{"compound": "InGaZnO4 (amorphous, quench rate = 270 K/ps)", "system": "O atom (neighbours Zn at 1.90 Å (which has 4 O), Zn at 1.95 Å (4 O), In at 2.09 Å (5 O), Zn at 2.09 Å (5 O); 3.29 Å from the defect) at an O vacancy (charge 0; the missing O was bonded to 1 In, 1 Ga and 1 Zn; nearest metals Ga at 1.6 Å, In at 2.4 Å, Zn at 2.5 Å, Zn at 2.8 Å and In at 3.0 Å)", "method": "LAK ΔSCF on r²SCAN geometries", "remark": "not checked against measurements; a learned potential made the glass; it may ionize in a larger cell", "core-level O 1s binding-energy shift (relative to its element's mean in the defect-free film) [eV]": -0.51}
{"compound": "TiN(001)/a-HfO2/TiN(001) MIM structure with 5.2 added oxygen atoms per nm²", "system": "O atom (bonded to 1 Ti at 1.89 Å and 2 Hf at 2.06 to 2.26 Å; 1.9 Å into the amorphous HfO2 from the electrode's outer plane) in a stack", "method": "PBEsol ΔSCF on r²SCAN geometries", "remark": "atoms' shifts narrowly missed their lab check; one small model of the interface; the stack has a lower, rebuilt form; the shift's zero is unsure by a few tenths of an eV", "core-level O 1s binding-energy shift (relative to the mean line 3 to 5.5 Å from the metal in the amorphous HfO2) [eV]": 0.00, "initial-state part of the O 1s shift (relative to the mean line 3 to 5.5 Å from the metal in the amorphous HfO2) [eV]": 0.51, "final-state (screening) part of the O 1s shift (relative to the mean line 3 to 5.5 Å from the metal in the amorphous HfO2) [eV]": -0.51}